Calculated properties

Q: What does MACE-MPA-0+D3(BJ) (machine-learned potential) give for Ba4Hf3O10 (I4/mmm)?
A: The bulk modulus is 141 GPa.

Task: estimate the PET-OMat-S (machine-learned potential) result for SmNi2P2 (Fmmm).
Answer: volume 14.5 Å³/atom

Q: What does HSE12 give for L10 VRh (remark: without LO-TO splitting)?
A: The top optical phonon is 278 cm-1.

Q: What does PET-OMAD-S (machine-learned potential) give for Sb<sub>4</sub>AlP<sub>4</sub>As (I-4m2) (remark: without LO-TO splitting)?
A: The top optical phonon is 411 cm-1.

Task: estimate the DFT-HSE06 result for TiVW<sub>2</sub>N<sub>2</sub> (Imm2).
Answer: density of states within about 0.2 eV of the Fermi level 0.367 states/eV per atom

Q: What does DFT (LDA) give for HfPtS<sub>4</sub> (P-3m1) (ε<sub>biax</sub> = +2% in the (0001) plane, all other strains zero)?
A: The energy relative to the unstrained cell is 10.11 meV/atom and the mean in-plane stress, positive in tension is 4.067 GPa.

Q: What does DFT-HSE06 give for GaAl<sub>2</sub>P<sub>2</sub>Sb (Imm2)?
A: The computed smallest direct gap is 1.468 eV.

Q: What does DFT-r2SCAN give for Fe<sub>3</sub>GaPb<sub>2</sub> (P6/mmm)?
A: The energy of formation is 0.24 eV/atom.

Q: What does SCAN give for LaTaAs (P4/nmm) (on the lattice of LaZrAs)?
A: The density of states within about 0.2 eV of the Fermi level is 1.058 states/eV per atom.

Q: What does DFT-PBEsol give for RaInO<sub>6</sub>I (P312)?
A: The mean electron mass is 0.45 m_e.

Task: estimate the DFT-HSE06 result for Nb2Ni3Co (R-3m) (remark: without LO-TO splitting).
Answer: top optical phonon 398 cm-1

Task: estimate the r2SCAN+D3(BJ) result for Zr<sub>3</sub>S<sub>2</sub>Se<sub>4</sub> (R3).
Answer: hole mass (harmonic mean over directions) 0.643 m_e